crystal & method & remark & result \\
\hline
amorphous Nb34Zr30Y20Sc16 oxide & r2SCAN+rVV10 & a learned potential made the glass & minimum thermal conductivity at 300 K (Cahill-Pohl model) 0.99 W/m·K; Cahill-Pohl lower limit to the thermal conductivity at high T 1.1 W/m·K; longitudinal sound velocity 5.48 km s⁻¹; transverse speed of sound 2.82 km s⁻¹ \\
glassy (HfO2)0.471(Ta2O5)0.19(Al2O3)0.118(ZrO2)0.222 & r2SCAN+rVV10 & a learned potential made the glass & constant-volume specific heat (harmonic approximation, 100 K) 0.130 J/(g K); constant-volume specific heat (harmonic approximation, 150 K) 0.199 J/(g K); constant-volume specific heat (harmonic approximation, 200 K) 0.254 J/(g K); constant-volume specific heat (harmonic approximation, 250 K) 0.296 J/(g K); constant-volume specific heat (harmonic approximation, 300 K) 0.328 J/(g K); constant-volume specific heat (harmonic approximation, 400 K) 0.370 J/(g K) \\
glassy As14Sb25Se61 (at.%) & r2SCAN+rVV10 & a learned potential made the glass & constant-volume specific heat (harmonic approximation, 500 K) 0.276 J/(g K); constant-volume specific heat (harmonic approximation, 600 K) 0.277 J/(g K) \\
glassy Si24B20C38N18 (at.%, ρ = 3.048 g/cm³) & r2SCAN+rVV10 & a learned potential made the glass; this method failed its lab check; its conductivities tend to be low & harmonic (Allen-Feldman) thermal conductivity at 600 K 2.05 W/m·K \\